Calculated properties

formula & symmetry & theory & result \\
\hline
MgCdZn3O5 & Cm & PBEsol & avg. distance from Mg to its 4 NNs 1.972 angstrom; avg. distance from Cd to its 4 NNs 2.186 angstrom \\
ZnMg₂CdO₄ & Amm2, orthorhombic & PBEsol & avg. distance from Mg to its 4 NNs 1.980 angstrom \\
Zn₂Cd₅Mg₃S₆Se₄ & P1, triclinic & r2SCAN & avg. distance from Mg to its 4 NNs 2.493 angstrom \\
Mg₄SSeTe₂ & Pm, monoclinic & PBEsol & avg. distance from Mg to its 4 NNs 2.651 angstrom \\
ZnMg₂HgS₂Se₂ & Amm2, orthorhombic & PBEsol & avg. distance from Mg to its 4 NNs 2.503 angstrom \\
Mg₃CdTe₄ & Pm, monoclinic & PBEsol & avg. distance from Mg to its 4 NNs 2.788 angstrom \\
Cd3Mg5S5Se3 & Cm & PBE & avg. distance from Mg to its 4 NNs 2.519 angstrom \\
Mg3ZnGe2Si2N8 & P1 & r2SCAN & avg. distance from Mg to its 4 NNs 2.084 angstrom \\